When SrB<sub>4</sub>O<sub>7</sub>(100) surface (Pmn2<sub>1</sub>, orthorhombic) (top layer B, then 2 O, from the bulk band edges) is calculated with r2SCAN meta-GGA, the IP is 8.22 eV.
We ran r2SCAN meta-GGA on CaP<sub>4</sub>(001) surface (P2<sub>1</sub>/c, monoclinic) (top layer a half-occupied layer of P, then P and P, from the bulk band edges) and found that its IP is 5.26 eV.